At the DFT-HSE06 level, Zn2HfO4 (P4122) shows a computed smallest direct band-gap energy E$_{g}$,dir of 4.59 eV, a computed E$_{gap}$ with SO coupling of 4.59 eV, a D$_{calc}$ of 7.50 g/cm³ and an energy relative to competing phases of 74 meV/atom. According to DFT-r2SCAN, BaNiZn$_{2}$ (Cmcm) has an enthalpy of formation of -0.2 eV per atom.